DFT results

formula; space group; system; functional; remark; result; observed
TaWSe₄; P6̄m2, no. 187; -; vdW-DF-cx; -; near-Fermi-level density of states (DOS, window half-width ≈ 0.2 eV) 0.420 states/eV per atom; -
face-centered cubic zirconium; -; -; r2SCAN; -; "near-Fermi-level density of states (DOS, window half-width ≈ 0.2 eV) 1.417 states/eV per atom; average vF 4.954 10⁵ m/s; relative total energy (P6/mmm phase taken as zero) 70.65 meV/atom"; -
NbTi₃Si₃Ge; Pm, no. 6; +2% uniaxial strain along [100], other dimensions held; PBE; -; near-Fermi-level density of states (DOS, window half-width ≈ 0.2 eV) 0.601 states/eV per atom; -
Zr₂NbCN₂; P3̄m1, no. 164; -; revTPSS; -; near-Fermi-level density of states (DOS, window half-width ≈ 0.2 eV) 0.322 states/eV per atom; -
TiAl; P-6m2; -; LDA; -; "near-Fermi-level density of states (DOS, window half-width ≈ 0.2 eV) 1.304 states/eV per atom; average vF 2.862 10⁵ m/s"; -
B27 titanium monosilicide; -; +2.4% biaxial strain in the (100) plane, other dimensions held; PBEsol; -; near-Fermi-level density of states (DOS, window half-width ≈ 0.2 eV) 0.338 states/eV per atom; -
Pt₃Fe; C2/m, no. 12; -; WC; -; "near-Fermi-level density of states (DOS, window half-width ≈ 0.2 eV) 1.067 states/eV per atom; average vF 3.497 10⁵ m/s; spin polarization around the Fermi energy -21.36 %; largest atomic spin magnetic moment 3.036 μ_B"; Pt3Fe (Cu3Au type, Pm-3m): ordered moment = 3.3 μB (for Fe, 0 K, saturation moment)
Ni₄Si₃Ge; Pm, no. 6; -; PBEsol; doubtful: the k-mesh, or the interpolation on it, may be too coarse; near-Fermi-level density of states (DOS, window half-width ≈ 0.2 eV) 0.251 states/eV per atom; -